{"formula": "TaTi2WMo2", "sg": "P4/mmm", "xc": "MACE-MPA-0 (machine-learned potential)", "second-order elastic constant C44 [GPa]": 20.52, "excess enthalpy over a mechanical mixture of P4/mmm TaW3Mo2 and P4/mmm TaTi3Mo2 [meV per atom]": 28.78, "Voigt-Reuss-Hill Poisson ratio ν_VRH": 0.405, "isotropic aggregate VP [km/s]": 4.386, "polycrystalline transverse sound velocity [km/s]": 1.752, "Debye characteristic temperature from elastic data [K]": 232.7}